r2SCAN gives a Zn atom (bonded to 4 O; 3.68 Å from the defect) at interstitial H (charge +1; as a hydroxyl; nearest metals Ga at 2.3 Å, Zn at 2.6 Å, Ga at 2.7 Å, Zn at 2.9 Å and Zn at 3.1 Å) in amorphous Ga-Zn oxide (Ga:Zn = 1:5) (remark: not checked against measurements; a learned potential made the glass; without the cell's charged background, about 0.2 eV higher per unit of positive charge; with the core hole its sign may differ) an initial-state Zn 1s binding-energy shift (relative to its element's mean in the defect-free film) of 0.18 eV and an initial-state Zn 1s binding-energy shift (relative to the same atom without the defect) of 0.03 eV.
rev-vdW-DF2 predicts that Ti4P3 [I-43d] (remark: not checked against measurements) has a harmonic enthalpy of formation at 298 K (from solid Ti and black phosphorus) of -1.206 eV/atom.